Compound, System, Method, Remark, ¹⁷O quadrupole coupling constant (C_Q) [MHz]
amorphous InGaZnO₄, "O atom (bonded to 3 In at 2.04 to 2.10 Å), undefected host, quenched structure no. 4", LAK on r2SCAN geometries, such values missed their lab check; a learned potential made the glass, 4.51